Rb2GeI2Cl2 (space group I4/mmm) | r²SCAN + SOC | valence spin splitting 0.00 meV | valence spin splitting coefficient α 0.00 eV Å | conduction spin splitting 0.00 meV | conduction spin splitting coefficient α 0.00 eV Å